Simulation summary

When Ge$_2$Au$_2$Te$_5$ [P$\bar{3}$m1, No. 164] (P-3m1 order with 0% unlike pairs) is calculated with r2SCAN (remark: doubtful: it includes the strain energy of another functional's geometry), the energy relative to the P$\bar{3}$m1 ordering with 29% unlike pairs is -2.395 meV/atom. We ran PBE+D3(BJ) on Hg$_2$Sb$_2$Te$_5$ [P3m1, No. 156] (P3m1 order with 29% unlike pairs) (remark: doubtful: it includes the strain energy of another functional's geometry) and found that its energy relative to the P$\bar{3}$m1 ordering with 29% unlike pairs is 34.42 meV/atom. When Pb$_2$Sc$_2$Se$_5$ [P3m1, No. 156] (P3m1 order with 43% unlike pairs) is calculated with PET-OMAD-S (machine-learned potential) (remark: doubtful: it includes the strain energy of another functional's geometry), the energy relative to the P$\bar{3}$m1 ordering with 29% unlike pairs is 27.36 meV/atom. We ran PBEsol on Ge$_2$As$_2$Te$_5$ [P$\bar{3}$m1, No. 164] (P-3m1 order with 43% unlike pairs) (remark: doubtful: it includes the strain energy of another functional's geometry) and found that its energy relative to the P$\bar{3}$m1 ordering with 29% unlike pairs is 2.483 meV/atom. When Ge$_2$Sc$_2$Te$_5$ [P3m1, No. 156] is calculated with PBE (remark: doubtful: it includes the strain energy of another functional's geometry), the energy relative to the P$\bar{3}$m1 ordering with 29% unlike pairs is -2.972 meV/atom.